First-principles data

| compound | system | functional | remark | s contribution to the local spin moment in the PAW sphere [electrons] |
|---|---|---|---|---|
| low-density a-InGaZnO4 (ρ = 4.75 g/cm³) | H atom (neighbours In at 1.88 Å (which has 4 O), In at 1.97 Å (4 O); nearest O at 2.73 and 2.85 Å) at an O vacancy holding one H (charge 0; as H on metal; the missing O was bonded to 3 In; nearest metals In at 2.3 Å, In at 2.3 Å, In at 3.0 Å, Zn at 3.2 Å and Ga at 3.2 Å) | HSE06 on r2SCAN geometries | a learned potential made the glass; this form is never the stable one in HSE06 | 0.015 |